Crystal, Space group, Case, measured, Functional, Remark, Result
In4Se3S, P3m1, "Br substituting for Se (site 3 of 3), 8.33% Br", -, HSE06, doubtful, computed largest spacing between adjacent energy levels near the Fermi level 1.040 eV; total spin moment ms of the cell 0.000 μ_B; largest on-site spin moment 0.000 μ_B
Al2Ga4N3P3, "P2, no. 3", -, -, HSE06, doubtful: the cell isn't fully relaxed, computed largest spacing between adjacent energy levels near the Fermi level 0.381 eV; computed occupied-unoccupied gap 0.381 eV
ramsdellite TiO2, -, "Ti-site P (P_Ti), 1 in every 8 substituted", undoped TiO2 (phase not stated): band gap = 3.0 eV (298 K), HSE06, -, computed largest spacing between adjacent energy levels near the Fermi level 2.103 eV; computed occupied-unoccupied gap 1.600 eV; total spin moment ms of the cell 1 μ_B; largest on-site spin moment 0.667 μ_B
ThRaN2, "P63/mmc, no. 194", -, -, r²SCAN+D3(BJ)-ATM, -, computed largest spacing between adjacent energy levels near the Fermi level 0.704 eV; computed occupied-unoccupied gap 0.704 eV